Computed values

SevenNet-l3i5+D3(BJ) (machine-learned potential) run on TeSO4 (C2/c) finished: cell volume per atom = 19.6 Å³ per atom
PET-MAD-S 1.6 (machine-learned potential) run on NaLaZr2O6 (R3), -0.75% uniaxial strain along [1-100] finished: strain energy = 0.423 meV atom⁻¹, uniaxial stress (tension positive) = -1.415 GPa
HSE06+D3 run on monoclinic NbSBr2 (C2, No. 5) finished: cell volume per atom = 26.8 Å³ per atom
r2SCAN run on orthorhombic La3Se2S (Immm, No. 71) finished: cell volume per atom = 27.4 Å³ per atom